Simulation summary

Within HSE06, a Zr-for-Sn substitution (Zr<sub>Sn</sub>) in fluorite-type PtSn<sub>2</sub> (Fm-3m) (1-in-16 replacement) (remark: doubtful) is found to have a ΔE<sub>sub</sub> of -1.5 eV.
Within HSE06, Co1 Cu2 In2 (Fmmm) is found to have a magnetic moment per atom of 0.4 Bohr magnetons per atom.
Within HSE06, a (001) slab of Bi1 O3 Sc1 (P2<sub>1</sub>/c) (d<sub>slab</sub> = 15.0 Å) is found to have an electron affinity of 2.0 eV.
A neutral Al-site vacancy (V<sub>Al</sub>) (next to 6 Al, 1 Pt and 7 Rh) in Al6 Pt1 Rh5 (Cmmm) (36-atom cell, chemical potentials of the pure elements) was studied in r²SCAN, where its formation energy equals 2.3 eV.
A (110) thin film of Ag1 In1 La1 Sr1 (~8 Å thick) was studied in optB86b-vdW, where its mean density of states in a window of roughly ±0.2 eV centred on E<sub>F</sub> equals 0.854 states/eV per atom.
A neutral H self-interstitial (H<sub>i</sub>) in H6 La1 Na1 Ru1 (F-43m) (supercell size: 72 atoms) was studied in r²SCAN, where its largest displacement magnitude among host-lattice atoms equals 0.556 Å.
Ca2 N1 Sb1 Zn1 (P2<sub>1</sub>/m) was studied in PBEsol, where its formation energy equals -0.8 eV atom⁻¹.
A (101) film of CrAl4 (about 12 Å thick ({215} on the underlying tetragonal axes), with Ga for the outermost Al) was studied in PBEsol, where its mean density of states in a window of roughly ±0.2 eV centred on E<sub>F</sub> equals 0.562 states/eV per atom and its largest single-site spin moment (m<sub>max</sub>) equals 2.141 μB.
Within LDA, a Cd-for-Au substitution (Cd<sub>Au</sub>) (7-fold site) in Au2 Bi2 Sn1 (P-1) (1-in-12 replacement) is found to have a mean density of states in a window of roughly ±0.4 eV centred on E<sub>F</sub> of 0.449 states/eV per atom.
Within r²SCAN, a Zn-for-Li substitution (Zn<sub>Li</sub>) in Br4 Cu2 K1 Li1 (I222) (1-in-4 replacement) is found to have a computed widest DOS gap near the Fermi level E<sub>F</sub> of 1.579 eV and a computed occupied-unoccupied gap of 0.000 eV.
A (100) slab of Nb1 Sb1 Si1 (P4/nmm) (d<sub>slab</sub> = 9.1 Å) was studied in HSE06 (remark: doubtful: it includes the strain energy of another functional's geometry), where its surface energy equals 1.8 J m-2.
A neutral Sr-site vacancy (V<sub>Sr</sub>) in Ge2 Ni1 Sr1 (R-3m) (32-atom cell, chemical potentials of the pure elements) was studied in PBEsol, where its formation energy equals 3.0 eV.
Within PBEsol, a P-for-As substitution (P<sub>As</sub>) (next to 6 Fe and 3 Mn) in As1 Fe1 Mn1 (P-62m) (1-in-9 replacement) is found to have a mean density of states in a window of roughly ±0.4 eV centred on E<sub>F</sub> of 0.610 states/eV per atom, a spin polarisation near the Fermi level of -41.96 %, a net magnetic moment of the simulation cell (spin only) of 37.37 μB and a largest single-site spin moment (m<sub>max</sub>) of 2.931 μB.
Within HSE06, a (11-20) slab of F6 In1 Mn1 V1 (P312) (d<sub>slab</sub> = 8.2 Å) is found to have a largest single-site spin moment (m<sub>max</sub>) of 4.476 μB.
A neutral O-site vacancy (V<sub>O</sub>) (next to 4 Zn) in Cd1 O6 Sn1 Zn3 (R3m) (33-atom cell, chemical potentials of the pure elements) was studied in MACE-MPA-0 (machine-learned potential), where its formation energy equals 2.6 eV.
A P-for-N substitution (P<sub>N</sub>) in Ag1 Ba2 Ir1 N1 (P4/mmm) (1-in-6 replacement) was studied in r²SCAN, where its mean density of states in a window of roughly ±0.4 eV centred on E<sub>F</sub> equals 0.379 states/eV per atom.